HSE06 predicts that CuAl2-type Ta₂Ni (on the lattice of Ta2Si) has a D(E) averaged from about 0.2 eV below to about 0.2 eV above E_F of 0.712 states/eV per atom.

HSEsol predicts that MgYNi2P2 (P-3m1) has a D(E) averaged from about 0.2 eV below to about 0.2 eV above E_F of 0.240 states/eV per atom.

HSE06 gives cubic Laves phase LaNi₂ a D(E) averaged from about 0.2 eV below to about 0.2 eV above E_F of 0.426 states/eV per atom.

PBEsol predicts that Y₆LuScO₂ (Fm3̄m) has a D(E) averaged from about 0.2 eV below to about 0.2 eV above E_F of 1.118 states/eV per atom.